Simulation summary

At the PBEsol level, Rb4H3Cl (Pm-3m) shows a Δn (ne − no) of 0.000.
At the r2SCAN level, RbAgBr2 (R-3m) (on the lattice of RbKBr2) (remark: doubtful: two programs disagree under PBEsol) shows a Δn (ne − no) of -0.088.
At the HLE16 level, PbRhTiLi (F-43m) (at a pressure of 2.5 GPa) shows a Δn (ne − no) of 0.000.
At the PBEsol level, Rh4Ti3HfAs4 (P-43m) shows a Δn (ne − no) of 0.000.
At the PBEsol level, Rb2SeI6 (Fm-3m) shows a Δn (ne − no) of 0.000.
At the r2SCAN level, NiAs-type MgTe (P63/mmc) (+0.5% biaxial strain in the (0001) plane) (remark: doubtful: two programs disagree under PBEsol) shows a Δn (ne − no) of 0.006.
At the r2SCAN level, Al2BiLaO6 (R3) (remark: doubtful: two programs disagree under PBEsol) shows a Δn (ne − no) of -0.047.
At the HLE16 level, SnSr2 (Fm-3m) shows a Δn (ne − no) of 0.000.
At the PBEsol level, V2ScYO8 (I-4) shows a Δn (ne − no) of -0.136.
At the PBEsol level, Be4SeO3 (P-43m) shows a Δn (ne − no) of 0.000.
According to r2SCAN+D3(BJ), BaAcGaO4 (I4mm) (remark: doubtful) has a Δn (ne − no) of 0.028.
According to PBEsol, ZnHOF (R3m) (relaxed from the Cm phase) (remark: doubtful: two programs disagree under PBEsol) has a Δn (ne − no) of -0.069.
According to PBEsol, V2YLaO8 (I-4m2) has a Δn (ne − no) of 0.217.
At the PBEsol level, Sr2H3Br (P-3m1) (remark: doubtful: two programs disagree under PBEsol) shows a Δn (ne − no) of -0.105.
According to PBEsol, BiRhZr (F-43m) has a Δn (ne − no) of 0.000.
At the PBEsol level, CuLa2LiO2Se2 (P-4m2) (at the lattice parameters of LiLa2CuO2S2) (remark: doubtful: two programs disagree under PBEsol) shows a Δn (ne − no) of -0.143.
According to r2SCAN, Zr2N2O (I4/mmm) has a Δn (ne − no) of -0.378.